Computed values

Task: estimate the DFT (PBEsol) result for Pd3 Pt1 Ti2 (Pmm2) (remark: without LO-TO splitting).
Answer: highest optical phonon frequency at Γ 239 cm⁻¹